First-principles data

Q: What does MACE-MPA-0 (machine-learned potential) give for tetragonal CoNiAgAl₃ (I4/mmm)?
A: The polycrystalline shear modulus in the Voigt-Reuss-Hill approximation is 51.66 GPa, the aggregate Young's modulus Y (VRH) is 137.4 GPa, the maximum zone-centre phonon frequency ω_max of the modelled cell is 348.6 cm-1, the ΔE_mix vs. P4/mmm Co₂AgAl₃ and P4/mmm Ni₂AgAl₃ is 12.19 meV atom⁻¹, the Poisson's ratio ν_H in the Hill approximation is 0.330 and the v_L (polycrystal) is 5.644 km/s.

Q: What does PET-OMat-S (machine-learned potential) give for rhombohedral CoPtNi₅ (R3m)?
A: The polycrystalline shear modulus in the Voigt-Reuss-Hill approximation is 94.50 GPa, the aggregate Young's modulus Y (VRH) is 246.3 GPa, the elastic stiffness c11 is 367.7 GPa, the elastic stiffness c12 is 150.1 GPa, the elastic stiffness c13 is 118.3 GPa and the elastic stiffness c33 is 367.2 GPa.

Q: What does DFT (PBEsol) give for Sn2PbCdTe4 (Cmmm)?
A: The polycrystalline shear modulus in the Voigt-Reuss-Hill approximation is 22.31 GPa, the aggregate Young's modulus Y (VRH) is 58.14 GPa, the ΔE_mix vs. Cmmm Pb₃CdTe₄ and Cmmm Sn₃CdTe₄ is -4.594 meV atom⁻¹, the Poisson's ratio ν_H in the Hill approximation is 0.303, the v_L (polycrystal) is 3.284 km/s and the aggregate shear-wave velocity V_S is 1.747 km/s.

Q: What does MACE-MPA-0 (machine-learned potential) give for MgPb2Sn2S5 (R3m)?
A: The polycrystalline shear modulus in the Voigt-Reuss-Hill approximation is 22.85 GPa, the aggregate Young's modulus Y (VRH) is 60.15 GPa, the elastic stiffness c11 is 77.25 GPa, the elastic stiffness c12 is 37.08 GPa, the elastic stiffness c13 is 44.93 GPa and the elastic stiffness c33 is 85.20 GPa.

Q: What does EAM (force field) give for tetragonal MoPt₂Ag (P4/mmm)?
A: The polycrystalline shear modulus in the Voigt-Reuss-Hill approximation is 40.50 GPa, the aggregate Young's modulus Y (VRH) is 111.8 GPa, the elastic stiffness c11 is 256.8 GPa, the elastic stiffness c12 is 101.0 GPa, the elastic stiffness c13 is 133.4 GPa and the elastic stiffness c33 is 171.5 GPa.

Q: What does r2SCAN meta-GGA give for NaAuC2 (P4/mmm)?
A: The polycrystalline shear modulus in the Voigt-Reuss-Hill approximation is 25.32 GPa, the aggregate Young's modulus Y (VRH) is 65.40 GPa and the Poisson's ratio ν_H in the Hill approximation is 0.291.

Task: estimate the PET-OMAD-S (machine-learned potential) result for monoclinic Cs₈Ag₃AuBi₄ (C2/m).
Answer: polycrystalline shear modulus in the Voigt-Reuss-Hill approximation 5.18 GPa, aggregate Young's modulus Y (VRH) 13.71 GPa, maximum zone-centre phonon frequency ω_max of the modelled cell 169.0 cm-1, ΔE_mix vs. Cmcm Cs₂AuBi and Cmcm Cs₂AgBi 0.727 meV atom⁻¹, Poisson's ratio ν_H in the Hill approximation 0.323 and v_L (polycrystal) 1.819 km/s

Q: What does SevenNet-l3i5 (machine-learned potential) give for tetragonal Ba₂Sn₂S₅O (I4/mmm)?
A: The polycrystalline shear modulus in the Voigt-Reuss-Hill approximation is 30.67 GPa, the aggregate Young's modulus Y (VRH) is 78.95 GPa, the maximum zone-centre phonon frequency ω_max of the modelled cell is 554.8 cm-1, the Poisson's ratio ν_H in the Hill approximation is 0.287, the v_L (polycrystal) is 4.686 km/s and the aggregate shear-wave velocity V_S is 2.561 km/s.

Task: estimate the PET-OMat-S (machine-learned potential) result for monoclinic SrCa₃Au₂P₂ (Cm).
Answer: polycrystalline shear modulus in the Voigt-Reuss-Hill approximation 16.64 GPa, aggregate Young's modulus Y (VRH) 42.93 GPa, maximum zone-centre phonon frequency ω_max of the modelled cell 277.0 cm-1, ΔE_mix vs. R3m Sr₂AuP and R3m Ca₂AuP 5.082 meV atom⁻¹, Poisson's ratio ν_H in the Hill approximation 0.290 and v_L (polycrystal) 3.417 km/s

Task: estimate the PET-OMat-S (machine-learned potential) result for monoclinic Cr₃MnO₈ (Cm).
Answer: polycrystalline shear modulus in the Voigt-Reuss-Hill approximation 50.64 GPa, aggregate Young's modulus Y (VRH) 134.6 GPa, Poisson's ratio ν_H in the Hill approximation 0.329, v_L (polycrystal) 6.987 km/s, aggregate shear-wave velocity V_S 3.530 km/s and Debye temperature from elastic constants 521.4 K

Task: estimate the SevenNet-l3i5 (machine-learned potential) result for ScTiO (P4/nmm) (remark: doubtful: it relaxed to a cell whose proportions differ from the given one's by over 8%).
Answer: polycrystalline shear modulus in the Voigt-Reuss-Hill approximation 38.29 GPa, aggregate Young's modulus Y (VRH) 105.5 GPa, elastic stiffness c11 190.0 GPa, elastic stiffness c12 118.6 GPa, elastic stiffness c13 129.3 GPa and elastic stiffness c33 163.9 GPa

Task: estimate the PET-OMat-S (machine-learned potential) result for Ta3NbPt12 (Fmm2).
Answer: polycrystalline shear modulus in the Voigt-Reuss-Hill approximation 95.92 GPa, aggregate Young's modulus Y (VRH) 255.5 GPa, maximum zone-centre phonon frequency ω_max of the modelled cell 190.8 cm-1, ΔE_mix vs. Pmmn TaPt₃ and Pmmn NbPt₃ -0.426 meV atom⁻¹, Poisson's ratio ν_H in the Hill approximation 0.332 and v_L (polycrystal) 4.429 km/s

Q: What does PET-OMAD-S (machine-learned potential) give for orthorhombic CaRhBi (Pnma)?
A: The polycrystalline shear modulus in the Voigt-Reuss-Hill approximation is 22.62 GPa, the aggregate Young's modulus Y (VRH) is 61.61 GPa, the Poisson's ratio ν_H in the Hill approximation is 0.362, the v_L (polycrystal) is 3.479 km/s, the aggregate shear-wave velocity V_S is 1.617 km/s and the Debye temperature from elastic constants is 192.0 K.

Task: estimate the PET-OMat-S (machine-learned potential) result for monoclinic Ba₄Zn₂Bi₃Sb (Cm).
Answer: polycrystalline shear modulus in the Voigt-Reuss-Hill approximation 14.47 GPa, aggregate Young's modulus Y (VRH) 36.99 GPa, maximum zone-centre phonon frequency ω_max of the modelled cell 128.8 cm-1, ΔE_mix vs. Cmc21 Ba₂ZnBi₂ and Cmc21 Ba₂ZnSb₂ -0.426 meV atom⁻¹, Poisson's ratio ν_H in the Hill approximation 0.278 and v_L (polycrystal) 2.783 km/s

Q: What does MACE-MPA-0 (machine-learned potential) give for rhombohedral MgRh₂Bi₄ (R3̄m)?
A: The polycrystalline shear modulus in the Voigt-Reuss-Hill approximation is 20.87 GPa, the aggregate Young's modulus Y (VRH) is 54.84 GPa, the elastic stiffness c11 is 74.25 GPa, the elastic stiffness c12 is 35.52 GPa, the elastic stiffness c13 is 36.89 GPa and the elastic stiffness c33 is 75.12 GPa.

Q: What does PET-OMAD-S (machine-learned potential) give for tetragonal Au₈Sn (I4/mmm)?
A: The polycrystalline shear modulus in the Voigt-Reuss-Hill approximation is 12.52 GPa, the aggregate Young's modulus Y (VRH) is 36.48 GPa, the elastic stiffness c11 is 163.0 GPa, the elastic stiffness c12 is 127.1 GPa, the elastic stiffness c13 is 135.2 GPa and the elastic stiffness c33 is 157.5 GPa.

Task: estimate the PET-OMAD-S (machine-learned potential) result for orthorhombic In₂GaAl₂As₅ (Imm2).
Answer: polycrystalline shear modulus in the Voigt-Reuss-Hill approximation 29.58 GPa, aggregate Young's modulus Y (VRH) 76.35 GPa, Poisson's ratio ν_H in the Hill approximation 0.290, H_V (empirical estimate) 4.467 GPa, v_L (polycrystal) 4.540 km/s and aggregate shear-wave velocity V_S 2.468 km/s

Task: estimate the PET-OMAD-S (machine-learned potential) result for tetragonal In₄B₄P₂SbAs₅ (I4̄2m).
Answer: polycrystalline shear modulus in the Voigt-Reuss-Hill approximation 39.71 GPa, aggregate Young's modulus Y (VRH) 102.4 GPa, maximum zone-centre phonon frequency ω_max of the modelled cell 581.9 cm-1, ΔE_mix vs. P4̄m2 In₂B₂PSb₃ and P4̄m2 In₂B₂PAs₃ -3.979 meV atom⁻¹, Poisson's ratio ν_H in the Hill approximation 0.289 and H_V (empirical estimate) 5.997 GPa

Q: What does MACE-MPA-0 (machine-learned potential) give for monoclinic YLuGe₂O₇ (C2)?
A: The polycrystalline shear modulus in the Voigt-Reuss-Hill approximation is 46.47 GPa, the aggregate Young's modulus Y (VRH) is 124.2 GPa, the maximum zone-centre phonon frequency ω_max of the modelled cell is 851.3 cm-1, the ΔE_mix vs. C2/m Lu₂Ge₂O₇ and C2/m Y₂Ge₂O₇ is -3.327 meV atom⁻¹, the Poisson's ratio ν_H in the Hill approximation is 0.336 and the v_L (polycrystal) is 5.799 km/s.

Q: What does PET-MAD-S 1.6+D3(BJ) (machine-learned potential) give for orthorhombic BaSr₂TaN₃ (Amm2)?
A: The polycrystalline shear modulus in the Voigt-Reuss-Hill approximation is 33.77 GPa, the aggregate Young's modulus Y (VRH) is 87.59 GPa, the maximum zone-centre phonon frequency ω_max of the modelled cell is 759.2 cm-1, the ΔE_mix vs. Cmcm Sr₃TaN₃ and Cmcm Ba₃TaN₃ is 26.55 meV atom⁻¹, the Poisson's ratio ν_H in the Hill approximation is 0.297 and the v_L (polycrystal) is 4.356 km/s.

Task: estimate the r²SCAN+rVV10 result for triclinic Co₂Se₂BrCl (P1̄).
Answer: polycrystalline shear modulus in the Voigt-Reuss-Hill approximation 21.43 GPa, aggregate Young's modulus Y (VRH) 54.17 GPa, ΔE_mix vs. C2/m CoSeBr and C2/m CoSeCl 0.816 meV atom⁻¹ and Poisson's ratio ν_H in the Hill approximation 0.264

Task: estimate the DFT (PBEsol) result for monoclinic Pb₆S₂TeSe₃ (Cm).
Answer: polycrystalline shear modulus in the Voigt-Reuss-Hill approximation 29.74 GPa, aggregate Young's modulus Y (VRH) 75.30 GPa, maximum zone-centre phonon frequency ω_max of the modelled cell 193.9 cm-1, ΔE_mix vs. P3̄m1 Pb₃STe₂ and P3̄m1 Pb₃SSe₂ 5.768 meV atom⁻¹, Poisson's ratio ν_H in the Hill approximation 0.266 and v_L (polycrystal) 3.374 km/s

Task: estimate the DFT (PBEsol) result for tetragonal LiBaBi (P4/nmm).
Answer: polycrystalline shear modulus in the Voigt-Reuss-Hill approximation 19.05 GPa, aggregate Young's modulus Y (VRH) 47.10 GPa, elastic stiffness c11 60.48 GPa, elastic stiffness c12 14.08 GPa, elastic stiffness c13 18.82 GPa and elastic stiffness c33 44.86 GPa

Q: What does rVV10 give for tetragonal Cu₂Bi₂O₂SSe (P4mm)?
A: The polycrystalline shear modulus in the Voigt-Reuss-Hill approximation is 29.34 GPa, the aggregate Young's modulus Y (VRH) is 78.07 GPa, the elastic stiffness c11 is 136.8 GPa, the elastic stiffness c12 is 56.75 GPa and the elastic stiffness c13 is 55.94 GPa.